Calculated properties

Cu5Ni [P-3m1, #164], (11-20) surface, 6.3 Å film by PBEsol → γ_surf 2.1 J m-2
InIr4Sc5 [P4/mmm, #123], (1 1 0) surface, 4.4 Å film by optB88-vdW (remark: doubtful: it includes the strain energy of another functional's geometry) → γ_surf 1.7 J m-2
SnZn2Au8 [C2/m, #12], (1 1 0) surface, 7.7 Å film by PET-OMAD-S (machine-learned potential) (remark: doubtful: the cells may differ in a second way, such as a distortion that only some of them made, so their differences needn't come from the stated change) → γ_surf 0.9 J m-2
BiAuSr [P-6m2, #187], (11-20) surface, 11.9 Å film by PET-OMat-S (machine-learned potential) → γ_surf 0.5 J m-2
Fe3CrSb4 [P-3m1, #164], (10-10) surface, 3.4 Å film by HSEsol (remark: doubtful: it includes the strain energy of another functional's geometry) → γ_surf 0.6 J m-2
Mo2V [Cmcm, #63], (0 1 0) surface, 6.5 Å film by HSE06 (remark: doubtful: it includes the strain energy of another functional's geometry) → γ_surf 3.4 J m-2
Ga2In3As3Sb2 [Imm2, #44], (0 1 0) surface, 8.7 Å film by BEEF-vdW (remark: doubtful: it includes the strain energy of another functional's geometry) → γ_surf 0.4 J m-2
Fe3Ge [Pm-3m], (311) surface, 4.3 Å film by r²SCAN (remark: doubtful: the cells may differ in a second way, such as a distortion that only some of them made, so their differences needn't come from the stated change) → γ_surf 1.8 J m-2
NbVO4 [Cmm2, #35], (1 0 0) surface, 9.9 Å film by PET-OMat-S (machine-learned potential) → γ_surf 1.2 J m-2
GeS2 [Fdd2], (010) surface, 9.4 Å film by r²SCAN → γ_surf 0.3 J m-2
Sn2Ag3Ni3 [R-3m, #166], (11-20) surface, 8.7 Å film by r²SCAN → γ_surf 1.1 J m-2
Pb2AlTi5 [I4/mcm, #140], (1 0 0) surface, 10.6 Å film by PET-MAD-S 1.6 (machine-learned potential) → γ_surf 1.6 J m-2
Bi2AcLi2Rb [P-3m1, #164], (11-20) surface, 4.9 Å film by MACE-MPA-0 (machine-learned potential) → γ_surf 0.5 J m-2
AlZn5Y6 [Cmmm, #65], (0 1 0) surface, 7.5 Å film by r²SCAN → γ_surf 1.1 J m-2
NiRb4O4 [C2/m, #12], (0 1 0) surface, 12.7 Å film by r²SCAN → γ_surf 0.6 J m-2
Mo3Ti [P21/m, #11], (0 1 0) surface, 6.6 Å film by EAM (force field) → γ_surf 2.0 J m-2